First-principles data

[HSE06 hybrid DFT] BaZrWN4 (No. 11), neutral nitrogen-site vacancy (site 2 of 3), 28-atom cell, from the pure elements: energy of formation = 3.2 eV